Simulation summary

Formula  Space group  System  Functional  Cubic anharmonicity of the forces at classical thermal amplitudes as a percentage of the harmonic term  Percentage contribution of four-phonon processes to the scattering of heat-carrying phonons  Percentage contribution of tunneling to thermal conductivity
triclinic Gd$_{4}$Zr$_{3}$O$_{12}$  P1, triclinic  at 300 K  r²SCAN  14  12  24